{"formula": "LaLuV2O8", "sg": "I-4m2, #119", "xc": "r2SCAN", "remark": "doubtful", "hole mass (harmonic mean over directions) [m_e]": 1.639}
{"formula": "Lu2Pb2O7", "sg": "Fd-3m, #227", "xc": "r2SCAN", "remark": "without LO-TO splitting", "top optical phonon [cm-1]": 665}
{"formula": "Ta2CoIr3", "sg": "R-3m, #166", "xc": "r2SCAN", "bulk modulus [GPa]": 309}
{"formula": "L12 VPd3", "xc": "SCAN+rVV10", "density of states within about 0.4 eV of the Fermi level [states/eV per atom]": 1.039, "spin polarisation near the Fermi level [%]": 71.17, "largest spin moment on one atom [μB]": 1.598}